With TASK, we obtain for V_O with added N near the a-SiO2/a-InGaZnO4 interface (3.1 Å into the amorphous InGaZnO4 from interface 2) (remark: one site in one model; a metastable level in HSE06; the glass itself may hold the carrier; the passivant doesn't stay bonded at the defect; the defect moves or rebonds away from this site; includes a wider rearrangement of the stack; an unsure charge correction; its depth differs with its charge; the same calculation in HSE06 missed its lab check) an E(+5/+4) − EV, with EV of amorphous InGaZnO4 of 1.71 eV. With rev-vdW-DF2 + harmonic transition-state theory, we obtain for outward oxygen transport at the (10-11)-oriented ruthenium surface (the most weakly bound atom of an adsorbed layer of 15.1 O atoms/nm² (10 per cell), with the others left on the surface, from its most stable site up to 2.15 Å deep to that on the surface) (remark: not checked against measurements; a lower route may have been missed; the highest saddle may be that of a move along the surface) a log₁₀[k(200 °C)/s⁻¹] of -0.3, a log₁₀[k(300 °C)/s⁻¹] of 2.1 and a log₁₀[k(400 °C)/s⁻¹] of 3.8. With r²SCAN+rVV10, we obtain for a C atom (in CO; bonded to O, and to 3 Ni of the surface) of reacted Mo(CO)6 (split into C5MoO5 (on Ni) and CO (on Ni)) on clean Ni(111) surface (coverage 1.20 per nm²) (remark: other products may be lower) a r(C-O) of 1.18 Å, a minimum adsorbate–substrate bond length d(C–Ni) of 1.92 Å, a maximum bond length r_max(C–Ni_surf) of 1.95 Å and a height h above the top non-H atom of the adsorbate-free slab of 1.4 Å. With transition-state theory on RPBE with r²SCAN+rVV10's prefactor, we obtain for a single Pd adatom at a close-packed step on the Pt(100) surface (remark: the same calculation in r2SCAN+rVV10 missed its lab check on barriers) a per-path rate constant for adatom hopping on the terrace at 25 °C of 2.0 s⁻¹, a per-path rate constant for adatom hopping on the terrace at 100 °C of 540 s⁻¹, a per-path rate constant for adatom hopping on the terrace at 250 °C of 320000 s⁻¹ and a per-path rate constant for adatom hopping on the terrace at 400 °C of 1.1e+07 s⁻¹. Calculations on the v(O)–Mg(Hf) pair in ordered Hf0.5Zr0.5O2 (No. 7) (on the O site with 2 Hf + 1 Zr neighbours at a mean 2.11 Å, net spin 1 μB at charge -1 and 0 μB at charge -2, in a metastable form at charge -2) with HSE06 (remark: such values missed their lab check) yield a Franck–Condon relaxation energy in charge state -1 after a vertical transition from charge state -2 of 0.97 eV, a Huang–Rhys factor S for relaxation in charge state -1 from the geometry of charge state -2 of 26, an accepting-mode phonon energy ħΩ for charge state -1, along the -1/-2 configuration coordinate of 30 meV, a Franck–Condon relaxation energy in charge state -2 after a vertical transition from charge state -1 of 0.84 eV, a Huang–Rhys factor S for relaxation in charge state -2 from the geometry of charge state -1 of 23 and an accepting-mode phonon energy ħΩ for charge state -2, along the -1/-2 configuration coordinate of 28 meV. With optB88-vdW//rev-vdW-DF2, we obtain for decomposition of adsorbed RhCl(PF3)2 to adsorbed RhCl(PF3) and adsorbed PF3 on Rh(111) with 11.4 preadsorbed Al atoms per nm² (1.57 nm² cell) (remark: the same calculation in rev-vdW-DF2 missed its lab check on clean surfaces' barriers; the surface itself rearranges; counts from the reactant's rearranged layer; the top may be too high, as its layer is in a higher form than the reactant's; the search may have missed a lower arrangement of the layer) a transition-state level on the energy profile, with the gas-phase reactant as zero of -3.49 eV. Calculations on Ti impurity at the coincidence-matched Ir(111)/bilayer-graphene heterointerface (one solute atom per 0.83 nm², matched at 13:16 surface cells, rotated by 13.9°, graphene strained by -0.5% and -0.5%) with rev-vdW-DF2 (remark: the same calculation in r2SCAN missed its lab check; an idealized interface, with no sites tried inside the graphene) yield a Rice-Wang embrittlement energy per solute atom, signed negative for embrittlers and positive for cohesion enhancers, solute ending up on the Ir fracture surface of 0.00 eV. Calculations on (V_O + H) near the interface of monolayer WS2 with an overlying amorphous HfO2 film (1.1 Å into the amorphous HfO2 from interface 1) with HSE06+D3(BJ) (remark: one site in one model; the passivant doesn't stay bonded at the defect; this method missed its lab check) yield an isotropic 177Hf hyperfine parameter at the most spin-polarized atom in charge state +2 of 279.5 MHz. With r²SCAN ΔSCF on r²SCAN+rVV10 geometries, we obtain for a Si atom (in a molecule with no bond to the surface; bonded to 3 H and N) of intact adsorbed SiH3(NMe2) on α-cristobalite SiO2 (101) with silanol number αOH = 4.9 nm⁻² (single silanols) (coverage 0.61 per nm²) (remark: its lab check passed, but had no case like this) a Si 2p3/2 core ionization energy (relative to the vacuum level of the surface with no adsorbate, calibrated using one experimental peak) of 106.85 eV, a Si 2p3/2 binding energy shift relative to the substrate peak of -1.80 eV, an initial-state Si 2p3/2 chemical shift referenced to the substrate signal of -1.60 eV and a final-state contribution to the Si 2p3/2 core-level shift relative to the substrate peak of -0.20 eV. Calculations on the reaction HfH(cyclo[CCHCHCHCH])(NH)* → HfH(cyclo[CCHCHCHCH])* + NH* on Hf/N-terminated HfN(100) with rev-vdW-DF2 (remark: this method puts whole depositions too far uphill) yield a reaction energy with each species adsorbed separately of 2.05 eV. Calculations on Bi(Hf) in tetragonal Hf1 O4 Si1 (No. 141) (charge 0, spin 1/2, about D2d symmetry, nucleus: Bi with 8 O at 2.21 to 2.35 Å, part of the defect and with the most spin) with HSE06 (remark: the isotropic part lacks core polarization) yield a ²⁰⁹Bi Axx (principal hyperfine value of smallest magnitude) of 35526 MHz, a ²⁰⁹Bi hyperfine tensor eigenvalue middle in magnitude of 35526 MHz and a principal hyperfine constant A of ²⁰⁹Bi with the greatest absolute value of 35550 MHz. With LAK on r²SCAN geometries, we obtain for an O atom (bonded to 1 In, 1 Ga and 2 Zn; 2.91 Å from the defect) at an O vacancy (charge +2; the missing O was bonded to 1 In, 2 Ga and 1 Zn; nearest metals In at 2.1 Å, Zn at 2.3 Å, Ga at 2.4 Å, Ga at 2.4 Å and In at 2.8 Å) in amorphous mixed oxide of indium, gallium and zinc in the atomic proportions 1:3:2 (remark: such values missed their lab check; a learned potential made the glass) a ¹⁷O quadrupole coupling constant (C_Q) of 2.21 MHz. With DD-RSH-CAM, we obtain for Li on Mg's site in MgAl2O4 spinel (Fd-3m) (remark: the carriers may be the host's own; a charge may not be stable; the host's gap may be too wide; this method missed its lab check) a transition level ε(+1/0) measured from the VBM of 1.91 eV. With ωB97M-V/SMD//B3LYP-D4, we obtain for the third transition state in the aqueous cleavage of the Si-N bond of Si(NH2)2-NH in the ring Si(NH2)2NH(SiH2NH)3 (a cluster model of silicon nitride) by acid hydrolysis with H3O⁺ (3 further explicit waters, etchant at 1 mol/L, associative path; at this point: 2 H transfers) a Wiberg bond index of the Si–N bond to the leaving group of 0.72, a q_IAO(central Si) of 1.71 e and an IAO charge on the leaving N of -1.17 e. Calculations on an adatom of vanadium on free-standing monolayer 2H-MoS2 with HSE06 (remark: such sites, shapes and spins missed their lab check) yield a height of the V atom above the outermost atomic plane (q = +1) of 1.52 Å, a net atomic charge of V from Bader analysis, charge state +1 of 1.05 e, a μ_spin, net, at charge 0 of 5 Bohr magnetons, a shortest V–S interatomic distance at charge 0 of 2.30 Å, a height of the V atom above the outermost atomic plane (q = 0) of 1.31 Å and a net atomic charge of V from Bader analysis, charge state 0 of 1.02 e. Calculations on the Cl(O)–Ca(Ga) pair in beta-Ga2O3 (charge +1, spin 1/2, on the O site with 3 Ga at a mean 1.91 Å and the Ga site with 6 O at a mean 2.00 Å, about C1 symmetry, nucleus: Ca with 5 O at 2.11 to 2.36 Å and 1 Cl at 2.55 Å, part of the defect, 2.36 Å from the atom with the most spin) with PBEsol on HSE06 geometries yield an integrated spin magnetization in the atom's Voronoi volume of -0.003 electrons. With r²SCAN+rVV10, we obtain for a gain peak (mostly the antisymmetric C-H stretch of CH3 bonded to N; the lower in wavenumber of 2 such) in the infrared difference spectrum (after less before, reacting groups only, field normal to the surface, 20 cm-1 line width) of the step Si-H* + Hf(NMe2)4 → Si-Hf(NMe2)3* + HNMe2 on hydrogen-terminated Si-face 4H-SiC(0001) surface (one H on each surface Si) (1.0 nm² cell) (remark: the product may have lower forms) a harmonic vibrational wavenumber ν̃ of 2986 1/cm. With r²SCAN+rVV10, we obtain for the band of the S-H stretch of weakly hydrogen-bonded SH bonded to Ge (3 modes per cell) on SH/H-terminated Ge(100)-(2×1) (one of each per dimer, all SH on the same side of the dimer row) (1.3 nm² cell) a harmonic vibrational frequency (intensity-weighted average) of 2584 1/cm and a harmonic vibrational frequency upon H-to-D isotopic substitution of 1856 1/cm. Calculations on adsorbed SiH3 on the Co/Si-terminated (100) surface of CoSi at a cyclopentadienyl precoverage of 1.9 nm⁻² (1.56 nm² cell) with optB88-vdW//rev-vdW-DF2 (remark: the same calculation in rev-vdW-DF2 missed its lab check on clean surfaces) yield a formation energy with SiH4(g) and H2(g) as reference states of -1.13 eV. Calculations on the gas-phase ligand-exchange reaction SiHCl(CH2CH3)2 + Zn(C2H5)2 → SiH(CH2CH3)3 + Zn(C2H5)Cl with transition-state theory with Eckart tunneling on ωB97M-V//ωB97X-D3(BJ) (remark: not checked against measurements) yield a base-10 logarithm of the high-pressure-limit probability of reaction per collision at 100 °C of -21.3, a base-10 logarithm of the high-pressure-limit probability of reaction per collision at 200 °C of -18.3, a base-10 logarithm of the high-pressure-limit probability of reaction per collision at 300 °C of -16.4 and a base-10 logarithm of the high-pressure-limit probability of reaction per collision at 400 °C of -15.0. Calculations on a Pca2_1 ZrO2 (011) slab in vacuum (8 cation layers) (polar axis c, with 1 × (OH⁻ added on the positive face and H⁺ added on the negative face) per 38 Å² cell) with LDA on r²SCAN+rVV10 geometries (remark: not checked against measurements; the bare film is only metastable) yield an E(products) − E(reactants) per pair of charges put on the faces when the bare slab takes up H2O of -2.794 eV. With r²SCAN+rVV10, we obtain for the band of the rock of NH2 bonded to Si (2 modes per cell) at the reacting site after the step N-H* + SiPh(OMe)3 → N-SiPh(OMe)2* + MeOH on (0001) face of beta-Si3N4 carrying 6.0 NH2 sites and 6.0 NH sites per nm² (1.5 nm² cell) (remark: not checked against measurements; the product may have lower forms) an IR intensity per cell with the field normal to the surface of 17 km/mol. With r²SCAN+rVV10, we obtain for a Ru atom (in ORu; bonded to O, and to 2 Ta of the surface) of reacted RuO4 (split into ORu (on Ta) and 3 × O (on Ta)) on clean Ta(110) surface (coverage 0.81 per nm²) (remark: other products may be lower) a r(Ru-O) of 1.97 Å, a minimum adsorbate–substrate bond length d(Ru–Ta) of 2.36 Å, a maximum bond length r_max(Ru–Ta_surf) of 2.52 Å and a height h above the top non-H atom of the adsorbate-free slab of 1.7 Å. Calculations on interstitially incorporated Na in amorphous Ni55W45 (relaxed from the largest voids, mean over sites) with r²SCAN (remark: not checked against measurements; a learned potential made the glass) yield a dissolution energy relative to bulk Na of 2.74 eV and a dissolution energy at the saddle point of the lowest-barrier hop, relative to bulk Na of 4.60 eV. Calculations on a hydroxyl's O at an O vacancy holding two H (charge +2) in amorphous Ga-Zn oxide (Ga:Zn = 1:2) with r²SCAN ΔSCF (remark: a learned potential made the glass; without the cell's charged background, about 0.2 eV higher per unit of positive charge; some sites include a lasting rearrangement of the glass) yield a mean O 1s core-level binding-energy shift over 7 sites (relative to the O mean in the defect-free film) of 1.56 eV, a lowest of 7 site-resolved oxygen 1s binding-energy shifts, with the oxygen mean in the defect-free film taken as zero of 0.80 eV and an O 1s BE shift vs. the defect-free film's O mean (highest of 7 sites) of 2.15 eV. Calculations on the F-O pair (F off-centre on a vacant Si site and O off-centre on a vacant Ni site) in NiSi (Pnma) (MnP type structure, 96-site supercell, 4.47 Å apart, on lattice sites 4.04 Å apart, sharing no host neighbours, F beside 3 Ni, O beside 3 Si) with r²SCAN (remark: not checked against measurements; may include binding to the vacancies beside the guests; the interaction reaches far, so further shells and periodic images may matter) yield a binding energy Eb (positive values indicate an attractive interaction) of -0.109 eV. With DD-r²SCAN, we obtain for the Ti(Hf)–Mg(Hf) pair in monoclinic HfO2 (No. 14) (net spin 0 μB at charge 0 and 1 μB at charge -1, in a metastable form at charge -1) (remark: one charge is never the lowest (negative U); such barriers missed their lab check, and real ones can be far lower) a non-radiative electron-capture barrier by Marcus theory, starting from charge state 0 of 0.42 eV. Calculations on transition state 1 of aqueous Si-N bond cleavage in Si(CH3)(NH2)2-NHSiH3, modelling SiCN, by HF2⁻ as the attacking anion with NH4⁺ as the cation (3 further explicit waters, etchant at 1 mol/L, its parts already together, associative path; at this point: Si-F forms) with B3LYP-D4/C-PCM yield a Si(central)–N(leaving) bond length of 1.718 Å, an imaginary frequency magnitude of 117 1/cm, a forming Si–F bond distance of 2.262 Å and a ∠(incoming group···central atom–leaving group) of 78 °. With ωB97X-D3(BJ), we obtain for the gas-phase protolysis Cu(hfac)(cod) + HI → Cu(cod)I + Hhfac (Hhfac: hexafluoroacetylacetone (enol), cod: 1,5-cyclooctadiene, hfac: hexafluoroacetylacetonate) an entropy of activation at 298 K and 1 bar (singlet pathway, from separated reactants) of -146.5 J/(mol K) and a vibrational zero-point component of Δ‡H on the singlet PES referenced to the separated reactants of -0.6 kJ mol⁻¹. Calculations on the gas-phase ligand-exchange reaction ZrH3Cl + BH3 → ZrH4 + BH2Cl with PBE0-D3(BJ)//ωB97X-D3(BJ) (remark: not checked against measurements) yield a reaction enthalpy ΔHr (298 K) of 122.0 kJ mol⁻¹. Calculations on the aqueous cleavage of the Si-O bond of SiF-O at a corner of the cube Si8O12, whose other corners bear H (a cluster model of SiO2) by water (3 further explicit waters, in pure water, an alternative to the lowest path found, associative path) with r²SCAN-D4/SMD//B3LYP-D4 (remark: this method missed its lab check) yield a Gibbs free energy barrier at 25 °C (largest rise from the reactants or any preceding minimum) of 57.8 kJ mol⁻¹. Calculations on N on Si's site near the interface of pseudomorphic Si0.75Ge0.25 on Si(001) (2.4 Å into the Si from interface 1, at a site bonded to 4 Si) with HSE06 (remark: one site in one model; this method missed its lab check) yield an isotropic 29Si hyperfine parameter at the most spin-polarized atom in charge state 0 of -244.3 MHz.